Crystal; Symmetry; Case; Functional; Remark; Result
CaIrGaSn; Cmc21; at 2 GPa; r2SCAN; -; "longest center-to-vertex distance in the Ga coordination polyhedron 3.215 angstrom; volume strain εV -2.514 %"
V3NbAl2N2; P3m1, trigonal; (11-20) plane strained biaxially by -3%; PET-OMat-S (machine-learned potential); -; "energy difference ΔE with respect to the unstrained lattice 25.59 meV atom⁻¹; average in-plane stress (tensile positive) -11.01 GPa"
Mn3Ir; Pm-3m, cubic; -; HSE06; -; magnetic moment 3.34 Bohr magnetons per atom
C20H12As4S4; C2/c, monoclinic; -; HSE06+D3(BJ); doubtful; electron effective mass m* 2.02 m_e
TiCoNiCu; Pmmm, orthorhombic; -; HSEsol; -; cell volume per atom 11.2 Å^3/atom
C8H6N2O2Se4; P-1, triclinic; with the lattice vectors of C8H6N2O2S4; HSE06+D3(BJ); -; "theoretical minimum direct band gap 1.154 eV; harmonic average of the effective mass of holes over crystal directions 0.412 m_e"
NpH2; Fm-3m; +0.8% biaxial strain in the (001) plane; MACE-MPA-0 (machine-learned potential); not the ground state; cell volume per atom 12.2 Å^3/atom
Ca3PClBr2; P4/mmm, tetragonal; with the lattice vectors of Ca3AsClBr2; PBEsol; -; harmonic average of the effective mass of holes over crystal directions 0.398 m_e
Zr4VC3N2; R-3m, rhombohedral; -; PET-OMAD-S (machine-learned potential); without LO-TO splitting; ω_max(Γ) 660 1/cm
Sn3S4Se2; -; two-dimensional (2D) nanosheet; HSE06@PBE; -; theoretical Eg 1.67 eV
BeCdPb2As4; I-4, tetragonal; -; PET-OMAD-S (machine-learned potential); -; "c44 28.25 GPa; VRH Poisson's ratio 0.323; isotropic aggregate VP 3.436 km s⁻¹; aggregate shear-wave velocity VS 1.755 km s⁻¹; θD from elastic constants 197.7 K"
Hf5In4Al; P4/mmm, tetragonal; -; HSE12s+SOC; -; theoretical Eg 0.00 eV